First-principles data

Calculations on interstitial ruthenium in monoclinic hafnium oxide (spin magnetic moments of 1 and 0 μB in charge states +1 and 0, respectively) with DD-r2SCAN (remark: the host also self-traps holes; such values missed their lab check) yield a vertical transition energy for radiative hole capture, initial charge state 0 of 3.55 eV and a vertical valence-band-to-defect transition energy, initial charge +1 of 5.43 eV.